mTASK run on ordered PbS0.4Se0.2Te0.4 (010) surface (Imm2, no. 44), slab thickness = 9.3 Å finished: ionization energy = 4.32 eV